r²SCAN predicts that Ti at the coincidence interface of Ru(0001) with O-terminated α-quartz SiO2(0001) (most stable site, one solute atom per 0.82 nm², matched at 13:4 surface cells, rotated by 13.9°, SiO2 strained by -0.9% and -0.9%) (remark: an idealized interface, with no sites tried inside the SiO2) has a distance from the Ti solute to the nearest Ru atom of 2.37 angstrom and a Voronoi cell volume of the Ti solute of 10.9 Å3.

r²SCAN gives substitutional Ti on Al sites at the RuAl(110)/TaN(0001) interface (WC-type TaN, Ta-terminated) (most stable site, one solute atom per 1.51 nm², matched at 6:10 surface cells, rotated by 24.7°, TaN strained by 1.6% and -0.5%) (remark: an idealized interface, with no sites tried inside the TaN) a distance from the Ti solute to the nearest Ru atom of 2.57 angstrom, a distance from the Ti solute to the nearest Al atom of 2.88 angstrom, a Q_Bader(Ti solute) of 1.48 e and a Voronoi cell volume of the Ti solute of 14.0 Å3.